Simulation summary

HSE06 on r2SCAN geometries predicts that a Ga atom (bonded to 4 O; 3.57 Å from the defect) at an O vacancy (charge +2; the missing O was bonded to 2 Ga and 1 Zn; nearest metals Zn at 1.6 Å, Ga at 2.4 Å, Ga at 2.7 Å, Zn at 3.5 Å and Ga at 3.5 Å) in a-InGaZnO (In:Ga:Zn = 2:3:1) (remark: such values missed their lab check; a learned potential made the glass; the sign means little, as η is near 1) has a ⁷¹Ga quadrupole coupling C_Q (eQV_zz/h) of -20.0 MHz.